With LAK ΔSCF on r2SCAN geometries, we obtain for the nearest metal to an H on metal at an O vacancy holding one H (charge +1) in amorphous Ga-Zn mixed oxide with a molar Ga-to-Zn ratio of 1:1 (remark: not checked against measurements; a learned potential made the glass) a 1σ spread of the Ga 2p core-level binding-energy shift over 14 sites where that atom is Ga of 0.24 eV.

Calculations on the nearest metal to an H on metal at an O vacancy holding one H (charge -1; with two electrons trapped on metals) in amorphous Ga-Zn mixed oxide with a molar Ga-to-Zn ratio of 1:2 with HSE06 ΔSCF on r2SCAN geometries (remark: not checked against measurements; a learned potential made the glass; some sites may ionize in a larger cell; some sites include a lasting rearrangement of the glass; most sites are probably less stable than at charge +1) yield a 1σ spread of the Ga 2p core-level binding-energy shift over 10 sites where that atom is Ga of 0.42 eV and a 1σ spread of the Zn 2p core-level binding-energy shift over 13 sites where that atom is Zn of 0.18 eV.

With HSE06 ΔSCF on r2SCAN geometries, we obtain for the metal atom (of those within 4 Å) whose 1s level changes most at an O vacancy (charge +2) in a-InGaZnO (In:Ga:Zn = 2:1:1) (remark: not checked against measurements; a learned potential made the glass; most sites include a lasting rearrangement of the glass) a 1σ spread of the Ga 2p core-level binding-energy shift over 5 sites where that atom is Ga of 0.47 eV.

Calculations on a metal with a share of the trapped electrons at an O vacancy holding one H (charge -1; with two electrons trapped on metals) in amorphous In-Ga mixed oxide with a molar In-to-Ga ratio of 1:2 with LAK ΔSCF on r2SCAN geometries (remark: not checked against measurements; a learned potential made the glass; some sites aren't minima in HSE06; some sites include a lasting rearrangement of the glass; most sites are probably less stable than at charge +1) yield a 1σ spread of the Ga 2p core-level binding-energy shift over 17 sites where that atom is Ga of 0.26 eV.

Calculations on the nearest metal to an H on metal at interstitial H (charge -1) in a-InGaZnO4 obtained at a quenching rate of 3 K ps⁻¹ with HSE06 ΔSCF on r2SCAN geometries (remark: not checked against measurements; a learned potential made the glass; some sites include a lasting rearrangement of the glass; most sites probably have a lower form) yield a 1σ spread of the Ga 2p core-level binding-energy shift over 7 sites where that atom is Ga of 0.12 eV and a 1σ spread of the Zn 2p core-level binding-energy shift over 16 sites where that atom is Zn of 0.23 eV.

With r2SCAN ΔSCF, we obtain for a metal with a share of the trapped electrons at an O vacancy holding one H (charge -1; with two electrons trapped on metals) in a-InGaZnO (In:Ga:Zn = 5:1:3) (remark: not checked against measurements; a learned potential made the glass; most sites may ionize in a larger cell; most sites are probably less stable than at charge +1) a 1σ spread of the Ga 2p core-level binding-energy shift over 4 sites where that atom is Ga of 0.28 eV and a 1σ spread of the In 3d core-level binding-energy shift over 30 sites where that atom is In of 0.18 eV.